Computed values

compound; symmetry; system; theory; result
Pd6SnPb; Fm-3m; 1 + 1 superlattice; PET-MAD-S 1.6 (machine-learned potential); "modulus of rigidity (Hill average) 49.40 GPa; Hill-averaged Young's modulus 131.7 GPa; Poisson's ratio (Hill) 0.333; longitudinal acoustic velocity (polycrystalline average) 4.037 km/s; transverse elastic wave velocity in the polycrystal 2.020 km/s; elastic Debye temperature θD 264.8 K"
MnCoFe2; P4/mmm; 1 + 1 superlattice; MEAM (force field); average volume per atom 11.8 Å3/atom
LuCuSi; P63/mmc; -; PBEsol; electronic density of states near the Fermi level (within about 0.4 eV) 0.392 states/eV per atom
BaSrHgSn; P4/mmm; 2 + 2 superlattice; r²SCAN; E_form -0.68 eV per atom
Ni3Pd3Sn2; Pmm2; 1 + 1 superlattice; r²SCAN; E_form -0.24 eV per atom
MnCuCo4Sn2; P4/mmm; 2 + 2 superlattice; SevenNet-l3i5 (machine-learned potential); E_form 0.03 eV per atom
Co4CuAg; P4/nmm; 2 + 2 superlattice; PBEsol; "crystal density 9.671 g/cm³; average nearest-neighbor distance ⟨dNN⟩ 2.413 Å; lattice constant a 2.602 Å; cell length c 20.65 Å; average distance between Ag and its 12 nearest neighbours 2.688 Å; average distance between Cu and its 12 nearest neighbours 2.533 Å"
Hf2Zr2MnFe3; P4mm; 2 + 2 superlattice; HSE06; total magnetic moment per atom 0.60 μB per atom
CuHg2BSe4; I-4; -; r²SCAN; "onset energy of strong light absorption (abs. coeff. 10/μm) 1.496 eV; reflectance R at λ = 589 nm 36.97 %; real refractive index (589 nm) 3.458; extinction coefficient k at 589 nm 1.440; real refractive index (193 nm) 1.895; extinction coefficient k at 193 nm 1.707"
BaSrS6; C2; 1 + 1 superlattice; r²SCAN; average electron effective mass 0.93 m_0
rocksalt indium monoselenide; Fm-3m; -; LDA (VWN); electronic density of states near the Fermi level (within about 0.4 eV) 0.462 states/eV per atom
Pd3Se; Cmcm; -; PBEsol; E_form -0.18 eV per atom